First-principles data

PBEsol ΔSCF on r²SCAN+rVV10 geometries run on bare β-Ga₂O₃ (010) surface, surface O atom (bonded to 2 Ga, and to Hf of the adsorbate; 0.1 Å below the adsorbate-free surface's top heavy atom; one of 2 alike) beside intact adsorbed HfCp(NMe2)3, coverage 0.73 per nm² (remark: its lab check passed, but had no case like this; the surface is metastable, as it has a lower form; partly dissociated, with a bond stretched by over 18%; a bond of the surface opens) finished: O 1s core-level binding energy (CLBE, from the surface's pre-adsorption vacuum level, aligned to one measured peak) = 536.52 eV, O 1s BE shift from the substrate signal = 0.10 eV
RPBE//r²SCAN+rVV10 run on hydroxylated bixbyite In₂O₃(111) (3.4 bridging OH nm⁻²), reaction O-H* + GaMe3 → O-GaMe2* + CH4 (first ligand exchange), 1.78 nm² cell (remark: r2SCAN+rVV10 missed its lab check on barriers; a higher saddle may lie on the way) finished: activation barrier from the adsorbed state = 0.64 eV, apparent activation energy (TS relative to the separated reactants) = 0.69 eV, reverse activation energy from an intermediate = 1.64 eV, overall activation energy, largest rise from any state to a later one, with desorption included = 0.69 eV
HISS run on NH₂-treated Ga dangling bond (N3 back-bonded) near the Si₃N₄/GaN interface on the polar faces, 0.6 Å into the GaN from interface 1, the Ga face, (0001), of GaN against Si3N4 (remark: one site in one model; the site was built around H, so may be tight; a lower structure may be missing; its depth differs with its charge; not checked against measurements) finished: E_bind (>0 = bound) relative to free NH₂•, charge 0 before and after = 2.92 eV, energy released on binding a free NH₂ radical, EF at the VBM of GaN = -0.08 eV, Eb (>0 bound, free NH₂ radical reference) at midgap EF of GaN = 1.94 eV, NH₂ dissociation energy to the free NH₂ radical, Fermi level at the conduction-band edge of GaN = 2.53 eV
HSE06-D3(BJ)//r²SCAN+rVV10 run on hydroxylated (101) surface of α-cristobalite SiO₂, 4.9 OH nm⁻², all single silanols, reaction O-Zr(C5H5)(NMe2)2* + O3 → O-Zr(C5H5)(NMe2)(NMeCH2-OOOH)* (oxidant's insertion; following O-H* + ZrCp(NMe2)3 → O-Zr(C5H5)(NMe2)2* + HNMe2; the grafted Zr is bonded to one O of the surface), 1.63 nm² cell (remark: not checked against measurements; a higher saddle may lie on the way; a lower path may exist; an electron probably moves on adsorption; one determinant describes ozone poorly; the surface has already gained unpaired spins) finished: activation barrier from the adsorbed state = 0.59 eV, Ea,overall (largest energy increase from any state to a later one) = 0.59 eV